First-principles data

r2SCAN+rVV10 gives the reaction BH3(g) → BH2* + H* (dissociative adsorption) at the two atoms of one dimer (bare Si and bare Si) on adsorbate-free Si(001)-(2×1) strained biaxially by −3.0% in the surface plane (2.22 nm² surface cell) (remark: not checked against measurements) an adsorption energy before reaction (negative if bound) of -2.12 eV and a reaction energy (from the separated reactants to the product) of -2.08 eV.
ωB97M-V//r2SCAN+rVV10 gives the reaction O-Hf(NEtMe)3* + glycol → O-Hf(NEtMe)2(OCH2CH2OH)* + HNEtMe (co-reactant's ligand exchange; following O-H* + Hf(NEtMe)4 → O-Hf(NEtMe)3* + HNEtMe; the grafted Hf is bonded to one O and one OH of the surface) on OH-terminated α-cristobalite SiO2(101), 4.9 single SiOH/nm² (1.63 nm² surface cell) (remark: not checked against measurements) an adsorption energy before reaction (negative if bound) of -1.03 eV, a reaction energy (from the separated reactants to the separated products) of -0.92 eV, a reaction energy (from the separated reactants to the separated products, at the best site found) of -1.26 eV, a reaction energy (from the separated reactants to the adsorbed products, before desorption) of -1.81 eV and a desorption energy of the gaseous product of 0.89 eV.